Simulation summary

compound & symmetry & case & method & remark & result \\
\hline
HfPtAl & P-62c & neutral Al vacancy, 36-atom cell & r2SCAN & - & mean outward shift of the defect site's first shell of neighbours -0.031 Å; largest shift of a host atom 0.115 Å \\
titanium & P6/mmm & Sn substitutional (14-fold site), 1 in every 36 substituted & r2SCAN+SOC & doubtful: the average over energy may be far from the value at the Fermi level itself, and can even change the other way & density of states within about 0.4 eV of the Fermi level 1.021 states/eV per atom \\
Na2NiH4 & I4/mmm & - & r2SCAN & - & lattice constant a 3.454 Å; lattice constant c 11.26 Å \\
Si2As2O & Cmc21 & - & r2SCAN & - & hole mass (harmonic mean over directions) 0.711 m_e; median energy of the optical transitions 4.811 eV \\